First-principles data

amorphous In-Ga-Zn oxide (In:Ga:Zn = 2:1:2), In atom (neighbours O at 2.00, 2.06, 2.08 and 2.12 Å; nearest metal Ga at 3.15 Å; 2.1 Å from the defect) at an O vacancy (charge +2; the missing O was bonded to 3 In and 1 Zn; nearest metals In at 2.1 Å, Zn at 2.1 Å, In at 2.3 Å, In at 2.7 Å and In at 3.3 Å)
functional: HSE06 ΔSCF on r2SCAN geometries
remark: not checked against measurements; a learned potential made the glass; without the cell's charged background, about 0.2 eV higher per unit of positive charge
In 3d core-level shift (CLS) from the mean In binding energy in the pristine film: 0.65 eV

silicon (space group Fd-3m) with a substitutional indium concentration of 1.5×10²¹ atoms/cm³ (3.12 at.%), neutral dopants on a regular lattice, r2SCAN cell of the dopant-free crystal, SOC off
functional: HSE06 on r2SCAN geometries
remark: not checked against measurements
hole Fermi energy measured down from the top of the valence band: 0.340 eV
height of the conduction-band minimum (CBM) above the Fermi energy: 1.249 eV

amorphous InGaZnO4 (cooled at 270 K/ps), Zn atom (neighbours O at 1.88, 1.95 and 2.05 Å; H at 1.75 Å; nearest metal Zn at 2.62 Å; 1.75 Å from the defect) at an O vacancy holding two H (charge 0; as two H on metals; the missing O was bonded to 1 In, 1 Ga and 2 Zn; nearest metals Ga at 1.8 Å, Zn at 2.0 Å, In at 2.2 Å, Zn at 2.3 Å and In at 3.6 Å)
functional: DFT-r2SCAN
remark: such values missed their lab check; a learned potential made the glass
nuclear quadrupole coupling constant C_Q of ⁶⁷Zn: 22.7 MHz
electric-field-gradient (EFG) asymmetry η: 0.80

slab of Si(001) with an otherwise unterminated 2×1 surface, band of the Ge-H stretch of GeH bonded to three Si (one mode per cell) at the reacting site before the step Cl* + H* → HCl(g) (at neighbouring atoms of two dimers in one row (Ge-Cl and Ge-H)), simulation cell of 2.4 nm²
functional: DFT-PBEsol
remark: not checked against measurements
infrared band strength per cell for out-of-plane polarisation: 11 km/mol

a free-standing (101) film of 7 cation layers cut from rutile (P42/mnm) SnO2, bare
functional: r2SCAN+rVV10
remark: not checked against measurements
distance between cation planes 1 and 2, counting inward from the surface (average of top and bottom faces): 2.609 Å
distance between cation planes 2 and 3, counting inward from the surface (average of top and bottom faces): 2.667 Å
distance between cation planes 3 and 4, counting inward from the surface (average of top and bottom faces): 2.652 Å

gas-phase ion-pair dissociation e⁻ + RuBr(CO)₄ → Ru(CO)₄⁺ + Br⁻ + e⁻
functional: ωB97M-V//ωB97X-D3(BJ)
remark: not checked against measurements; far from the other functionals
thermochemical onset at 0 K: 6.33 eV

polar Pca2₁ phase of ZrO₂ with 6.25 cat.% Ba and compensating vacancies on 3.12% of O sites, Zr₃₀Ba₂O₆₂ SQS (one configuration), (111) film, in-plane strain 0% biaxial, single domain, long axis labelled 1, polarization axis labelled 3 with its sense taken from the fluorite parent
functional: r2SCAN+rVV10
remark: not checked against measurements
C11: 336 GPa
C22: 309 GPa
C33: 322 GPa
C23: 102 GPa
C13: 99 GPa
C12: 122 GPa

AlSb [F-43m], Ru interstitial defect
functional: r2SCAN+rVV10 with HSE06 band edges
remark: a lower state may be missing
E_ZPL (electron capture, initial charge +1): 1.35 eV
Franck–Condon relaxation energy on electron trapping by the +1 charge state: 0.17 eV
average phonon energy for electron capture in charge state +1: 22 meV
lower bound on the HR factor for electron capture at charge +1: 7.9
classical ΔEb for nonradiative electron capture at charge +1: 2.02 eV
emission linewidth at 300 K for electron capture by the +1 charge state: 0.23 eV

methylated a-SiO₂ (SiOCH model) with 2.8 Si-CH₃ and 1.4 OH per nm², reaction O-H* + Ru(dmpd)2 → O-Ru(dmpd)* + Hdmpd (Ru(dmpd)2 = bis(2,4-dimethylpentadienyl)ruthenium) at a full inhibitor layer of acetic acid (bound by AcOH + OH* → C2H3O2* + H2O; 0.7 per nm²), A = 1.45 nm², P = 10 Pa
functional: transition-state theory on optB88-vdW//r2SCAN+rVV10
remark: not checked against measurements; a higher saddle may lie on the way; from a constrained structure, not a true saddle; one patch of a glass that a learned potential made; the slab may have a lower form; the true top may be higher; with estimated vibrations
Arrhenius parameter Ea for the rate constant from the adsorbed state at 250 °C: 2.54 eV
lg(k/s⁻¹) for the reaction starting from the adsorbed state, 250 °C: -10.1
log10(k_rev/s⁻¹) at 250 °C: 10.1
base-10 logarithm of the reactive sticking coefficient, 250 °C: -22.1

gas-phase reaction TeH(NEtMe) → TeH(NHMe) + C2H4
functional: CCSD(T)//PBE0-D3(BJ)
remark: not checked against measurements
ΔH‡ (298 K), one step: 261.0 kJ/mol

elementary step SiH₄* → SiH₃* + H* on Br-covered Mo(110) with 6.2 preadsorbed Br atoms per nm², A = 1.12 nm²
functional: RPBE//rev-vdW-DF2
remark: the clean surface's value is doubtful
transition-state destabilisation relative to the clean surface, both energies referenced to the gas (positive = less stable): 1.55 eV

amorphous Al₂O₃ surface with OH at an areal density of 7.2 nm⁻², N atom (bonded to 2 N) of intact adsorbed benzotriazole, coverage 0.90 × 10¹⁴ cm⁻²
functional: r2SCAN ΔSCF on r2SCAN+rVV10 geometries
remark: its lab check passed, but had no case like this; one small patch, and a learned potential made the glass; the surface is metastable, as it has a lower form
N 1s BE (vs. E_vac of the adsorbate-free surface, one-point calibration to experiment): 406.14 eV

Mo_Ni defect 3.3 Å beneath the Ni/Si-terminated (010) surface of NiSi, axis convention b < a < c
functional: r2SCAN+rVV10 on rescaled rev-vdW-DF2 geometries
remark: the same calculation in rev-vdW-DF2 missed its lab check on pure metals
substitution energy ΔE_sub (Mo source: solid Mo, Ni sink: bulk ferromagnetic Ni): 1.65 eV
energy of segregation from the corresponding site 5.0 Å deep to this site (negative if favorable): -0.17 eV

bare Ru(0001), reaction Ru(EtCp)2 → C14H17Ru* + H* (by C-H scission; Ru(EtCp)2 = bis(ethylcyclopentadienyl)ruthenium) at a full inhibitor layer of trichloro(propyl)silane (bound by Si(nPr)Cl3 → SiC3H7Cl* + 2 Cl*; 1.3 per nm²), 1.57 nm² cell
functional: optB88-vdW//r2SCAN+rVV10
remark: not checked against measurements; the inhibitors move aside, over an unknown barrier
final-state energy with products adsorbed, relative to reactants at infinite separation: -2.21 eV

gas-phase CF₃CO⁺ formation via e⁻ + (CF₃CO)₂O → CF₃CO₂ + CF₃CO⁺ + 2e⁻, parent molecule: trifluoroacetic anhydride
functional: r2SCAN-D4//ωB97X-D3(BJ)
thermochemical onset at 0 K: 12.22 eV

C [Fd-3m], Mn on C's site, charge +1, 2 unpaired electrons, no free-carrier scattering, 1e20 defects/cm³
functional: r2SCAN + T-matrix and Boltzmann transport
remark: this method missed its lab check on dopants that give free carriers; leaves out scattering by the defect's spin or reorientation
average phonon-defect scattering rate at 4 THz due to force-constant changes only: 0.41 ns⁻¹
average phonon-defect scattering rate at 6 THz due to force-constant changes only: 2.4 ns⁻¹
average phonon-defect scattering rate at 8 THz due to force-constant changes only: 9.6 ns⁻¹
average phonon-defect scattering rate at 12 THz due to force-constant changes only: 250 ns⁻¹
average phonon-defect scattering rate at 16 THz due to force-constant changes only: 150 ns⁻¹
average phonon-defect scattering rate at 24 THz due to force-constant changes only: 100 ns⁻¹